Calculated properties

With ωB97X-D3(BJ), we obtain for an intermediate of the gas-phase silylation Ir(acac)(cod) + SiHCl3 → Ir(SiCl3)(cod) + Hacac (singlet, whose only reacting bonds are the old Ir-O and the new Ir-Si; Hacac: acetylacetone (enol), acac: acetylacetonate, cod: 1,5-cyclooctadiene) a d(Ir–O) for the bond broken by the reaction of 2.06 Å, a Mayer bond order (MBO) of the Ir–O bond cleaved during the reaction of 0.81, a d(H–Si) for the bond broken by the reaction of 2.56 Å, a Mayer bond order (MBO) of the H–Si bond cleaved during the reaction of 0.07, an Ir-Si internuclear distance for the bond formed in going from reactants to products of 2.31 Å and an iridium-silicon bond order from Mayer analysis for the bond that the reaction forms of 0.91.
With harmonic transition-state theory on rev-vdW-DF2, we obtain for the reaction IrCp(CO)2* → Ir(CO)2* + (Cp)* on Ir(100) (remark: this method missed its lab check on barriers; it probably has a faster way to split) a log10(k_rev/s⁻¹) at 300 °C, per site at unit coverages of 0.0 and a log10 of the reactive sticking coefficient at 300 °C of 0.0.
Calculations on a single interstitial Ti atom in a-Si₂N₂O (charge state q = +1, electron chemical potential at midgap, average over the cells' most stable sites) with DD-PBE0 on r2SCAN geometries (remark: not checked against measurements; a learned potential made the glass; the guest binds to a flaw of the glass in some cells; the glass settled further in some cells) yield an E_sol (ref. free Ti atom) of -5.22 eV.
With r2SCAN, we obtain for an In atom (neighbours O at 2.11, 2.14, 2.15, 2.17 and 2.21 Å; nearest metal In at 3.14 Å; 5.03 Å from the defect) at an O vacancy holding one H (charge 0; as H on metal; the missing O was bonded to 1 In and 3 Zn; nearest metals Zn at 2.0 Å, Zn at 2.0 Å, In at 2.2 Å, Zn at 2.8 Å and In at 3.0 Å) in amorphous oxide with a metal composition of In:Ga:Zn = 3:1:1 (remark: not checked against measurements; a learned potential made the glass; it may ionize in a larger cell; this method's Ga and In couplings were 30 to 70% too small in two measured radicals; the isotropic part lacks core polarization; this form is never the stable one in HSE06) an isotropic hyperfine constant A_iso of ¹¹⁵In of 136 MHz, a principal ¹¹⁵In hyperfine coupling constant of least magnitude of 132 MHz, an intermediate-magnitude principal value of the ¹¹⁵In hyperfine tensor of 133 MHz and a largest-magnitude principal value of the ¹¹⁵In hyperfine tensor of 142 MHz.
With LAK on r2SCAN geometries, we obtain for a Ga atom (bonded to 4 O; 3.81 Å from the defect) at an O vacancy holding one H (charge -1; as H on metal; the missing O was bonded to 1 In and 3 Ga; nearest metals Ga at 1.4 Å, Ga at 2.0 Å, Ga at 2.3 Å, In at 3.1 Å and Ga at 3.3 Å) in non-crystalline In-Ga oxide of metal composition In:Ga = 1:2 (remark: such values missed their lab check; a learned potential made the glass; metals trap two of the electrons, and in HSE06 such forms are almost never as stable as charge +1) a nuclear quadrupole coupling constant C_Q of ⁷¹Ga of 16.8 MHz.
Calculations on the etch step F2(g) → F (on 1 O) + F (on 1 W) (F2 breaking its F-F bond) on bare monoclinic WO3(001) (1.08 nm² cell) with r2SCAN+rVV10 yield a ZPE correction to the activation energy from the adsorbed state of -0.01 eV, a zero-point energy correction to the transition-state energy, relative to the separated reactants of 0.02 eV, a zero-point correction to the adsorption energy before reaction of 0.03 eV and a ΔZPE of reaction (separated reactants → product) of 0.05 eV.
Calculations on a C dangling bond (backed by three C, a C on a Si site of the top layer) with added S near the interface of SiO2 on the polar faces of 4H-SiC (model 4) (1.1 Å from the SiO₂/4H-SiC(0001) Si-face interface (interface 1), on the 4H-SiC side) with HSE06 (remark: one site in one model; a lower structure may be missing; its depth differs with its charge; this method missed its lab check) yield a 0/-1 CTL referenced to the 4H-SiC VBM of 2.19 eV.
With r2SCAN, we obtain for an O atom (bonded to 3 Ga at 1.83 to 2.07 Å) in non-crystalline Ga-Zn oxide of metal composition Ga:Zn = 5:1 (defect-free quenched configuration #5) (remark: such values missed their lab check; a learned potential made the glass) a C_Q(¹⁷O) of 5.63 MHz and an EFG asymmetry parameter η of 0.49.